Calculated properties

* Si in place of Hf at the 180° domain wall on (010) in polar orthorhombic (Pca21) Hf0.5Zr0.5O2, with the tetragonal pattern kept and the polar layers in register, cations ordered in planes that alternate along c, at -1% biaxial strain across the polar axis, charge 0, defect at (0, 0, 0) of the non-polar parent's cell, one defect per 53 Å² of wall: r2SCAN on r2SCAN+rVV10 geometries (remark: not checked against measurements) defect energy offset between the two domains, magnitude 0.000 eV